At the r2SCAN ΔSCF on r2SCAN+rVV10 geometries level, a Zn atom (in CH3Zn; bonded to C, and to 2 O of the surface) of the adsorbed product of the step O-H* + ZnMe2 → O-ZnMe* + CH4 on hydroxylated wurtzite ZnO(0001) surface with 5.6 OH per nm² in bridge sites (at a coverage of 0.92/nm²) (remark: its lab check passed, but had no case like this; the slab has an unscreened polarization field; the slab's own field lowers the top's lines by roughly 0.2 eV against the substrate's; its calibration, in a metal, may not carry over; the product may have lower forms) shows a Zn 2p3/2 BE (vs. E_vac of the adsorbate-free surface, one-point calibration to experiment) of 1024.85 eV.